Calculated properties

HfV₂C₂ (space group Immm); SevenNet-l3i5 (machine-learned potential); bulk modulus B0: 217 GPa
ZrAu6Al (space group P4/mmm); EAM (force field) (remark: doubtful: it relaxed to a cell whose proportions differ from the given one's by over 8%); bulk modulus B0: 125 GPa
Y₂In₂SeS₅ (space group Cm); rVV10; bulk modulus B0: 40 GPa
Mg₄Pt₂SnGe (space group P6̄m2); PET-MAD-S 1.6 (machine-learned potential); bulk modulus B0: 89 GPa